Calculated properties

Calculations on ZrZnN2 (space group I4_1/amd) with r2SCAN+rVV10 yield a volume of 11.5 Å³/atom.
Calculations on the neutral magnesium vacancy (V_Mg) in HgMg2Te3 (space group Cc) (Mg-rich limit) with DFT (r2SCAN) yield a formation energy of 3.67 eV.
Calculations on orthorhombic ZnSiN2 (space group Pna2_1) with hybrid DFT (HSE06) yield a volume of 10.3 Å³/atom.
Calculations on MgAgAs-type SnNiHf (temperature: 300, doping: 20) with scattering in proportion to the density of states in r2SCAN with spin-orbit coupling yield a Seebeck coefficient with 10²⁰ electrons per cm³ at 300 K, with scattering in proportion to the density of states of -129 μV/K and a Seebeck coefficient with 10²⁰ holes per cm³ at 300 K, with scattering in proportion to the density of states of 109 μV/K.
Calculations on Cd3PbAg8Si4Te8Se8 (space group C2) with r2SCAN+rVV10 yield a calculated band gap of 0.94 eV.
With DFT (r2SCAN), we obtain for Lu2W3O12 (space group Pbcn) an electron self-trapping energy of 0.80 eV, a depth of the self-trapped electron's level of 2.22 eV and a depth of the level of an electron self-trapped on W of 2.22 eV.
With hybrid DFT (HSE06), we obtain for HfTiO4 (space group P-1) a calculated least direct gap of 5.05 eV and a calculated band gap with spin-orbit coupling of 4.91 eV. In experiments on HfTiO4 (orthorhombic, Pbcn), the optical gap is 3.42 eV (film, annealed, indirect allowed transition, XPS Hf:Ti 0.38:0.62, optical absorption).
With DFT (r2SCAN), we obtain for WTa2B2 (space group P4/mbm) a volume of 12.2 Å³/atom.
With HSEsol, we obtain for Hg27SeS26 (space group F-43m) a formation energy of -0.27 eV/atom.
Calculations on ScCu2YTe4 (space group P2/m) with r2SCAN+rVV10 yield a net magnetic moment of 0.00 μB/atom.
Calculations on FeSr4O6 (space group R-3c) with DFT (r2SCAN) yield a formation energy of -2.61 eV/atom.
Calculations on the (0001) surface of CaAgP (space group P63/mmc) with DFT (r2SCAN) yield a surface energy of 0.96 J/m2.
With DFT (r2SCAN), we obtain for PtPd2P (space group Pnma) a volume of 14.8 Å³/atom.
Calculations on Cr5B6(131) surface (space group Cmmm) with DFT (r2SCAN) yield a work function of 5.03 eV.
With DFT (r2SCAN), we obtain for AlTa3(100) surface (space group Pm-3n) an adsorption energy of whole H2O in r2SCAN of -1.02 eV.
With DFT (r2SCAN), we obtain for IrCa2(101) surface (space group I4/mcm) a surface energy of 0.74 J/m2.
With optB86b-vdW, we obtain for BiSe2 (space group C2/m) an exfoliation energy of 28.9 meV/Å².
With r2SCAN+U, we obtain for Co7CaB16O32 (space group C2) a net magnetic moment of 0.05 μB/atom.
Calculations on ordered TlZr0.125Ti0.875WO5F (space group Cm) with r2SCANh yield a formation energy of -2.58 eV/atom.
Calculations on Pt4CsGe4(100) surface (space group I4/m) with DFT (r2SCAN) yield a surface energy of 0.67 J/m2.
Calculations on FeHf3Si3 (space group C2/m) with DFT (r2SCAN) yield a bulk modulus of 154 GPa.
With DFT (r2SCAN), we obtain for LaNi3In2 (space group P-62m) (remark: the magnetic order is undecided) a net magnetic moment of 0.08 μB/atom.
Calculations on interstitial N in Cd4ZnO5 (space group R3m) with DFT (r2SCAN) yield a volume that one added N atom takes up of 18.9 Å³ and a change of the cell's net moment with one N atom added of 2.01 μB.
With r2SCAN+U, we obtain for NaFeSe2O6 (space group Pna2_1) a formation energy of -1.35 eV/atom.